Computed values

compound & space group & functional & formation energy [eV per atom] \\
\hline
orthorhombic VH & Cccm, orthorhombic & RPA@r2SCAN & -0.16 \\